- In diffusion along the Σ7 (21-30)[0001] symmetric tilt grain boundary in hcp Ru: RPBE (remark: the same calculation in r2SCAN missed its lab check; may depend on the cell's width) In_Ru–V_Ru pair migration barrier along [4-510] 3.38 eV, barrier to indium migration by an interstitial or interstitialcy mechanism along [4-510] 3.91 eV